DFT results

Zr₂MoC₃ (P3m1)
functional: r²SCAN
volume: 15.1 Å3/atom

IrLa (P6₃/mmc)
functional: PBEsol
density of states within about 0.2 eV of the Fermi energy: 0.351 states/eV per atom
avg. Fermi velocity vF: 4.987 10⁵ m/s